First-principles data

Formula, Symmetry, System, Method, Remark, Highest zone-center phonon [cm⁻¹]
ScSnTe, P4/nmm, +1% biaxial strain in the (001) plane, DFT-PBEsol, without LO-TO splitting, 197
AlB2N3, I-4m2, -, DFT-PBEsol, without LO-TO splitting, 1105
trigonal MgZn5O6, P-3m1, external pressure of 6 GPa, DFT (r2SCAN), without LO-TO splitting, 640
cubic Mn2CoGa, F-43m, +1.6% equibiaxial strain in (111), DFT (r2SCAN), without LO-TO splitting, 285
cubic Au3Cu, Pm-3m, -1.5% uniaxial deformation along [111], EAM (force field), without LO-TO splitting, 179
B2 NiAl, Pm-3m, -2% uniaxial deformation along [110], DFT (r2SCAN), without LO-TO splitting, 326
cubic K2CdF6, Fm-3m, -, DFT (LDA), without LO-TO splitting, 490
tetragonal CsNaSe, P4/nmm, at the lattice parameters of RbNaSe, GAM, without LO-TO splitting, 189
ZrIrAgIn, F-43m, -, DFT-PBEsol, without LO-TO splitting, 176
tetragonal AgCuAl2Se4, I-4, -, DFT-PBEsol, without LO-TO splitting, 361
PbFCl-type LaSeF, P4/nmm, -, DFT (r2SCAN), without LO-TO splitting, 295
monoclinic ordered GeS0.2Se0.2Te0.6, Cm, "(001) biaxial strain, ε∥ = +2%, ε⊥ = 0", DFT (r2SCAN), without LO-TO splitting, 258
trigonal SrMgCu2Zn2, P-3m1, -, hybrid DFT (HSE06), without LO-TO splitting, 238
triclinic Rb2SeSO5, P1, -, hybrid DFT (HSE06), without LO-TO splitting, 1142
BeCuAs, R-3m, -, DFT-PBEsol, without LO-TO splitting, 421
monoclinic Tl2SnCd2Te4, C2/m, -, DFT (r2SCAN), without LO-TO splitting, 150